## AlMe2Cl adsorbed on α-cristobalite SiO2(101) with 4.9 single silanols per nm², coverage 0.61 per nm², intact
r2SCAN+rVV10 results
shortest Al_ads–O_surf bond distance: 1.93 Å
shortest donor-H-to-acceptor distance in O-H···Cl hydrogen bonds from the surface: 2.26 Å
largest Δr(Al–Cl) upon adsorption: 0.107 Å
largest Δr(Al–C) upon adsorption: 0.022 Å